## a bilayer of α-In2Se3 (fourfold side down) on α-In2Se3 (fourfold side up) midway between AcBbA BcCaB and AcBbA CaAbC stacking, under a vertical pressure of 4 GPa, sites lettered from the bottom, anions in capitals
r²SCAN+rVV10 results
remark: not checked against measurements; a layer's own planes slip at some shifts, so it may keep its form only by symmetry
energy (enthalpy) relative to AcBbA BcCaB stacking: 64.50 meV per unit cell
interlayer distance between facing atomic planes: 2.788 angstrom